First-principles data

r2SCAN+rVV10 run on single W adatom on Si-substituted Ta(110) (Si in 1/4 of the top layer) (remark: the added element's arrangement is assumed) finished: distance to the closest Ta atom at the transition state for the easiest surface hop = 2.43 angstrom, height above the topmost atom of the clean surface at the saddle point of the lowest-barrier hop = 1.79 angstrom, atoms-in-molecules (AIM) charge at the saddle point of the minimum-barrier hop = -0.48 e, Hirshfeld spin moment (absolute value) of the diffusing adatom at the top of the lowest hopping barrier = 0.70 Bohr magnetons